First-principles data

When cubic HgIr2S4 (mercury iridium sulfide) [Fd-3m] is calculated with r2SCAN, the mean on site force constant (Hg) is 69 N/m, the mean on site force constant (Ir) is 335 N/m and the mean on site force constant (S) is 209 N/m.
When Li4SrCaSi2O8 [Pbcm] is calculated with r2SCAN, the mean on site force constant (Li) is 90 N/m, the mean on site force constant (Sr) is 116 N/m, the mean on site force constant (Ca) is 142 N/m, the mean on site force constant (Si) is 730 N/m and the mean on site force constant (O) is 268 N/m.
We ran r2SCAN on tetragonal Zr2Ni2AlSb (zirconium nickel aluminum antimonide) [I-42d] and found that its mean on site force constant (Zr) is 188 N/m, its mean on site force constant (Ni) is 145 N/m, its mean on site force constant (Al) is 132 N/m and its mean on site force constant (Sb) is 184 N/m.
We ran r²SCAN+U+rVV10 on γ-iron(III) oxide-hydroxide [Cmc21] and found that its mean on site force constant (Fe) is 255 N/m, its mean on site force constant (O) is 275 N/m and its mean on site force constant (H) is 212 N/m.